DFT results

r2SCAN run on B3Hf2 in No. 63, (010)-oriented surface finished: γ_surf = 2.24 J/m2
r2SCAN run on P3Pd2Sr3 in No. 189, (10-11)-oriented surface finished: γ_surf = 0.88 J/m2
r²SCAN+rVV10 run on AsC2F13S in No. 14, (100)-oriented surface finished: γ_surf = 0.09 J/m2
r2SCAN run on CuGa2La in No. 65, (111)-oriented surface finished: γ_surf = 1.11 J/m2
r2SCAN run on Au6Cd8Al in R-3, (2-1-16) surface finished: γ_surf = 0.82 J/m2
r2SCAN run on Ba2Bi2Mn2O in No. 194, (10-14)-oriented surface finished: γ_surf = 0.86 J/m2
r²SCAN+rVV10 run on Sb3Se3Te in No. 217, (211)-oriented surface finished: γ_surf = 0.26 J/m2
r2SCAN run on Mg6Sn2Ge in P-3m1, (01-13) surface finished: γ_surf = 0.66 J/m2
r²SCAN+rVV10 run on CaSn2O3 in Pnma, (010) surface finished: γ_surf = 0.21 J/m2
r2SCAN run on ordered Zr0.5Ti2.5N2 in No. 12, (11-2)-oriented surface finished: γ_surf = 1.70 J/m2
r2SCAN run on FeMn7 in No. 229, (310)-oriented surface finished: γ_surf = 1.82 J/m2
r2SCAN run on 8H-CSi, (0001)-oriented surface (remark: may be polar) finished: γ_surf = 4.27 J/m2 [measured: CSi (phase not stated): mean surface energy = 2.8 J/m² (ceramic)]
r²SCAN+rVV10 run on Au4Y3Zn2 in No. 38, (100)-oriented surface finished: γ_surf = 1.46 J/m2
r2SCAN run on AlAuS2 in No. 166, (01-12)-oriented surface finished: γ_surf = 0.39 J/m2
r2SCAN run on Ca3PbSe4 in No. 47, (001)-oriented surface finished: γ_surf = 0.48 J/m2
r2SCAN run on NiAs-type MnSb in No. 194, (20-21)-oriented surface finished: γ_surf = 0.81 J/m2
r2SCAN run on Al3Fe in No. 136, (001)-oriented surface, nonmagnetic calculation (remark: may be polar) finished: γ_surf = 2.06 J/m2
r2SCAN run on monoclinic LiYO2 in P21/c, (121) surface finished: γ_surf = 0.99 J/m2
r²SCAN+rVV10 run on orthorhombic MgGeN2 in Pna21, (210) surface finished: γ_surf = 2.19 J/m2
r2SCAN run on Ge2NiPd in No. 11, (011)-oriented surface, nonmagnetic calculation finished: γ_surf = 1.15 J/m2
r2SCAN run on FO7RuTa2 in No. 65, (100)-oriented surface finished: γ_surf = 0.72 J/m2
r2SCAN run on ErMo2NaO8 in No. 82, (100)-oriented surface finished: γ_surf = 0.94 J/m2
r2SCAN run on CO2Ti3 in No. 70, (102)-oriented surface finished: γ_surf = 1.64 J/m2
r2SCAN run on Ag2AlBS4 in No. 82, (110)-oriented surface finished: γ_surf = 0.69 J/m2